When a film with its surfaces parallel to the (110) planes of Rh (t ≈ 8 Å, outermost Rh atoms replaced with Ni) is calculated with rev-vdW-DF2, the workfunction is 4.87 eV.
We ran PBE+D3 on the (010) surface of MgCdZn2O4 (Amm2) (3.9 Å film) and found that its workfunction is 5.62 eV.
When the (110) surface plane of TaHfSi (Fmmm) (8.9 Å thick film) is calculated with PBE, the workfunction is 3.80 eV.
We ran PBEsol on the (100) surface plane of Ni2CoSi6 (I4/mmm) (7.6 Å thick film) and found that its workfunction is 4.81 eV.
When the (0001) surface of TaGe2 (P6222) (11.2 Å film) is calculated with PBEsol, the workfunction is 4.40 eV.
We ran r²SCAN+rVV10 on the (001) surface of Nb3Mo4 (C2/m) (7.1 Å film) and found that its workfunction is 3.70 eV.
When the (010) surface of TaNbP2 (Pc) (4.7 Å film) is calculated with HSE06, the workfunction is 4.64 eV.
We ran optB86b-vdW on the (001) surface plane of cubic CoGe (11.6 Å thick film) and found that its workfunction is 4.70 eV.
When a sheet of Sb4PTe5 (middle pair) is calculated with HSE06 (remark: doubtful), the workfunction is 5.06 eV.
When a film with its surfaces parallel to the (010) planes of CuCoSi2 (about 11 Å thick, orientation given in the ordered crystal's axes, with lithium in place of the outermost copper) is calculated with PBE, the workfunction is 2.52 eV.
When the (10-10) surface plane of Al5Mo (P6322) (12.8 Å thick film) is calculated with PBE, the workfunction is 4.05 eV.
We ran LDA on the (0001) surface of MgAl2 (P-3m1) (7.2 Å film) and found that its workfunction is 4.04 eV.
We ran PBE on the (11-20) surface plane of TiAs (P63/mmc) (3.6 Å thick film) and found that its workfunction is 4.81 eV.
As measured, Al (phase not stated) has a work function of 4.28 eV (electrode, literature value used for barrier calculation). When the (10-11) surface of dhcp Al (P63/mmc) (7.8 Å film) is calculated with LDA, the workfunction is 4.23 eV.
We ran LDA on a sheet of WSTe (R3m) (4 layers) (remark: doubtful) and found that its workfunction is 5.98 eV.
We ran PBEsol on the (100) surface of HfNi2GaAs (I4mm) (7.6 Å film) and found that its workfunction is 4.04 eV.
When CrSi2 (P6222) is measured, the work function is 3.9 eV (approximate mid-value of reported values). We ran LDA on the (0001) surface plane of C40 CrSi2 (6.3 Å thick film) and found that its workfunction is 4.50 eV.
In experiments on Au (fcc, Fm-3m), the work function is 5.47 eV (single crystal, (001) face). When the (001) surface plane of body-centered cubic Au (8.3 Å thick film) is calculated with revPBE, the workfunction is 4.75 eV.
We ran PBEsol on the (100) surface plane of ReMo2 (Fmmm) (6.2 Å thick film) and found that its workfunction is 4.12 eV.
When a 2D sheet of B2CTe (R3m) (2 layers thick) is calculated with LDA (remark: doubtful), the workfunction is 3.25 eV.
We ran PBE on Ga incorporated on the Pt sublattice (Ga_Pt) (next to 3 S and 3 Se) in a sheet of Pt4S4TeSe3 (with 25% gallium) (remark: doubtful) and found that its workfunction is 6.15 eV.
Experiment gives the (110) surface of Ta (Im-3m) a work function of 4.75 eV (single crystal, (110) face, thermionic emission). We ran BLYP on the (110) surface plane of body-centered cubic Ta (9.3 Å thick film) and found that its workfunction is 4.33 eV.
When the (110) surface plane of TiHfN2 (P4/mmm) (8.8 Å thick film) is calculated with PBEsol, the workfunction is 2.39 eV.
When the (010) surface of WMoSi4 (Cmmm) (15.7 Å film) is calculated with PBEsol, the workfunction is 4.49 eV.